Simulation summary

Compound; Space group; System; Method; Remark; Result
gaseous BiMe⁻; -; doublet, anion of: methylbismuth; ωB97X-D3(BJ); -; distance between Bi and C 2.302 Å
gas-phase reaction Al(N(CH3)2)2(CH3O) → AlH(N(CH3)2)2 + HCHO; -; -; RPBE//PBE0-D3(BJ); not checked against measurements; molar enthalpy of reaction at 298 K 166.2 kJ mol⁻¹
diamond cubic Si; Fd-3m; substitutional Mg (Mg_Si), charge 0, spin 1, about C3v symmetry, nucleus: Si with 4 Si at 2.34 to 2.36 Å, 3.69 Å from the atom with the most spin, mean of 3 alike; DFT-HSE06; -; "net spin within the atom's Voronoi cell 0.026 electrons; PAW-sphere s spin population of the atom 0.002 electrons; l = 1 component of the spin population in the atom's PAW sphere 0.011 electrons; d-projected spin magnetization within the atom's PAW sphere 0.001 electrons"
clean GaP(110); -; reaction As (adatom) + P (top layer) → As (top layer) + P (adatom) (an adatom's exchange into the top layer), 1.25 nm² cell; transition-state theory on RPBE//r2SCAN+rVV10; "not checked against measurements; a lower path may exist"; "log10 k (k in s⁻¹) at 400 °C 3.8; log10 k (k in s⁻¹) at 550 °C 5.4; log10 k (k in s⁻¹) at 700 °C 6.5"